First-principles data

- MoTiN in C2, #5: PET-OMat-S (machine-learned potential) shear modulus (VRH average) 79.40 GPa, E_VRH 209.8 GPa, largest normal-mode wavenumber at the simulation cell's Brillouin-zone center 621.1 cm-1, total energy with respect to the Imma-ordered phase -15.94 meV atom⁻¹
- ordered InSe0.5S0.5 in P-3m1, #164: HSE06+D3(BJ)-ATM calculated bandgap 1.34 eV
- ordered W0.5Mo0.5Se2 in P-6m2, #187, [0001] axis strained uniaxially by -2.25%: CHGNet 0.3.0+D3(BJ) (machine-learned potential) frequency of the lowest Γ-point optical mode (negative values denote imaginary frequencies) 17.90 cm-1
- ordered In0.75Ga0.25P0.5As0.5 in Cm, #8, ε_biax = -1.6% in the (010) plane: HSE06 calculated bandgap 0.83 eV
- Sn2Si4C5Ge in Pm, #6, [100] axis strained uniaxially by +1%: PET-OMat-S (machine-learned potential) mean atomic volume 13.9 Å^3/atom
- ZnCd2S2Se in P3m1, #156: PBE shear modulus (VRH average) 19.19 GPa, E_VRH 51.39 GPa, C11 80.34 GPa, C12 37.98 GPa, C13 36.28 GPa
- ordered Ga0.5Al0.5As0.5Sb0.5 in R3m, #160, ε_biax = -3% in the (0001) plane: PBE+D3(BJ) (remark: doubtful: it includes the strain energy of another functional's geometry) ΔE vs. the undeformed cell 28.38 meV atom⁻¹
- ordered Hf0.5Zr0.5S2, 2D sheet, uniaxial Δa/a_0 = +3.6% at fixed transverse dimensions, with a the shortest lattice vector: LDA electron affinity 5.45 eV
- Sr3Zr2HfO9 in P4/mmm: r2SCAN conduction-band effective mass 0.52 m_0
- LaSnAlTiO6 in F-43m: PBE formation energy per atom -2.75 eV atom⁻¹
- Si7Ge3Sn4 in Imm2, #44, [010] axis strained uniaxially by +1.5%: PET-OMat-S (machine-learned potential) mean atomic volume 25.4 Å^3/atom
- ordered Hf0.5Ti0.5TaO4 in Cmmm, #65: SevenNet-l3i5 (machine-learned potential) shear modulus (VRH average) 80.10 GPa, E_VRH 212.1 GPa
- SnPb3STe3 in P4/mmm, #123: PBEsol (remark: without LO-TO splitting) top zone-centre optical mode 170 cm-1
- W4VSi10 in I4/mmm, #139, P = 6 GPa: PBE relative volume change -2.685 %
- AlCuNI in R3m, #160: PBEsol electronic density of states near the Fermi level (within about 0.2 eV) 0.360 states/eV per atom, average Fermi velocity 4.095 10⁵ m/s
- BiSbSeTe2, 2D sheet, in-plane strain: +2%, biaxial: PET-OMAD-S (machine-learned potential) (remark: without LO-TO splitting) top zone-centre optical mode 173 cm-1
- Al2Ga2La3Cl in Cm, #8, [010] axis strained uniaxially by -0.8%: MACE-MPA-0 (machine-learned potential) ΔE vs. the undeformed cell 0.402 meV atom⁻¹, stress along the uniaxial loading direction (positive for tension) -0.654 GPa
- ordered ZnSe0.5Te0.5 in P3m1, #156, +3% [0001] uniaxial strain, lateral dimensions fixed: PBE ΔE vs. the undeformed cell 6.485 meV atom⁻¹, stress along the uniaxial loading direction (positive for tension) 2.720 GPa
- lithium metaniobate in C2/m, #12: HSE06@PBE calculated bandgap 5.55 eV [lab value: LiNbO3 (R3c): optical gap 3.9 eV (single crystal)]
- ordered GeS0.5Se1.5 in C2, #5, +2.4% equibiaxial strain in (001), other strain components zero: PBEsol ΔE vs. the undeformed cell 4.335 meV atom⁻¹, average in-plane stress (tensile positive) 1.138 GPa
- ZrHfO3Se in Pmm2, #25: PBE0@PBE calculated bandgap 2.70 eV
- InAl3O6 in R3, +3% biaxial strain in the (11-20) plane, other dimensions held: PBEsol mean nearest-neighbour distance 1.924 Å, shortest O–X distance (X in the first shell) 1.885 Å, largest O–ligand distance in the first coordination shell 2.112 Å
- Bi3Sb3Te4Se2 in P3m1, #156: PBE (remark: doubtful: the gap is so narrow that the bands may be inverted) conduction-band effective mass 0.11 m_0
- TaGaBa2O6 in P4/mmm, #123, ε_biax = +2.4% in the (100) plane: PBE frequency of the lowest Γ-point optical mode (negative values denote imaginary frequencies) -147.8 cm-1
- Re3S4Cl in P-1, #2, ε_biax = +1.5% in the (001) plane: PBE+D3(BJ) mean atomic volume 20.5 Å^3/atom
- Pd2BiSb in P-6m2: LAK total DOS at the Fermi energy 0.454 states/eV per atom, average Fermi velocity 8.864 10⁵ m/s
- Ca2ZrTiO6 in I4/m: revPBE calculated bandgap 3.00 eV
- L12 PtFe3, ε_biax = +2% in the (001) plane: PBE electronic density of states near the Fermi level (within about 0.2 eV) 1.040 states/eV per atom, average Fermi velocity 2.892 10⁵ m/s, spin polarization near the Fermi level -65.73 %, largest local magnetic moment (spin contribution) 2.726 Bohr magnetons, ΔE vs. the undeformed cell 0.532 meV atom⁻¹, average in-plane stress (tensile positive) 0.200 GPa [lab value: unstrained PtFe3 (Cu3Au type, Pm-3m): ordered moment 2.7 μB (for Fe, 4.2 K, atomically ordered)]
- ordered Sn0.5Ge0.5O in Cmc21, #36, P = 3 GPa: rev-vdW-DF2 conduction-band effective mass 0.34 m_0
- ordered Ga0.5Al0.5N in P3m1, #156, ε_biax = +2% in the (0001) plane: PBEsol (remark: without LO-TO splitting) top zone-centre optical mode 685 cm-1
- OsFeSr2O6 in P4/mmm, #123, P4/mmm configuration, 67% heteroatomic pairs: PBE (remark: doubtful) electronic density of states near the Fermi level (within about 0.4 eV) 0.482 states/eV per atom, largest local magnetic moment (spin contribution) 3.516 Bohr magnetons
- rock-salt LiCl in Fm-3m, at 12 GPa: r2SCAN direction-averaged hole mass m_h (harmonic mean) 1.079 m_0, T_m 2061 K [lab value: LiCl (cubic, Fm-3m) at ambient pressure: melting point 614 °C]